DFT results

| crystal | case | method | remark | calculated average majority-spin C p-level energy in the gap above the valence-band edge [eV] | calculated lowest energy of the majority-spin C p-like state in the forbidden gap, measured from the valence-band maximum [eV] | calculated top of the majority-spin C p level in the gap above the valence band edge [eV] | occupation of the majority-spin C-p level between the VBM and CBM [%] | fraction of the majority-spin C p in-gap state localized on C [%] |
|---|---|---|---|---|---|---|---|---|
| C-substituted AlN (P63mc, Al-site dopant fraction 2.78%, dopant concentration 1.3×10²¹ cm⁻³) | neutral dopant superlattice, lattice fixed at the undoped r2SCAN value, Cs site, without SOC | TASK on r2SCAN geometries | not checked against measurements | 2.99 | 2.93 | 3.03 | 100 | 51 |